Simulation summary

| formula | space group | functional | E$_{form}$ [eV/atom] |
|---|---|---|---|
| Si$_{2}$(NH$_{3}$)NH$_{3}$Cl$_{10}$ | P1 | r²SCAN+D4 | -0.93 |